DFT-PBE predicts that Hf₂CN(101̄0) surface (P3̄m1) (slab thickness = 5.5 Å) has an electron work function of 3.39 eV.
PBE+D3 gives neutral In on the Ga site in ordered In₀.₅Ga₀.₅S (R3m) (28-site supercell, all Δμ = 0 relative to the elemental phases) (remark: doubtful: it includes the strain energy of another functional's geometry) a formation energy E_f of 0.21 eV.
DFT-r2SCAN gives TiNbCN(010) surface (C2/m) (slab thickness = 7.7 Å) a γ_surf of 3.10 J/m^2.
r²SCAN+D4 gives Ba₃N (P6₃/mcm) a N(E) within ~0.4 eV of EF of 0.769 states/eV per atom.
DFT-PBE predicts that the (001) surface of Cu5Al (P2/m) (19.0 Å film) has a N(E) within ~0.2 eV of EF of 0.305 states/eV per atom.
MACE-MPA-0 (machine-learned potential) predicts that CoPd₂Ni (R3m) has an atomic volume of 13.4 Å³ per atom.
SevenNet-l3i5+D3(BJ) (machine-learned potential) predicts that a neutral Ga monovacancy (site 4 of 5) in InGa₅P₆ (P1) (24-site supercell, all Δμ = 0 relative to the elemental phases) has a formation energy E_f of 3.26 eV.
PET-OMat-S (machine-learned potential) predicts that Zr substituting for Ti in titanium diantimonide (I4/mcm) (1/8 substitution) has a ΔE_sub of -0.28 eV.
r²SCAN+rVV10 gives TaVH (Fdd2) a N(E) within ~0.4 eV of EF of 0.593 states/eV per atom.
HSE06@PBE predicts that a two-dimensional crystal of Ga₆Te₅Se (remark: doubtful) has a conduction band minimum below the vacuum level of 3.54 eV.
DFT-PBEsol gives a neutral monovacancy (site 1 of 2) in dhcp aluminium (cell size N_atoms = 48) (remark: doubtful) a N(E) within ~0.4 eV of EF of 0.427 states/eV per atom.
DFT-PBEsol gives Bi substituting for Pb (site 3 of 5) in ordered PbZr₀.₆Ti₀.₄O₃ (Cm) (1/5 substitution) a lattice parameter along the a axis of 17.70 Å, a unit-cell parameter b of 5.710 Å, a lattice parameter c of 7.070 Å, a mean dopant–neighbour distance over the 3 closest atoms of 2.332 Å and a volume change per atom of 0.361 %.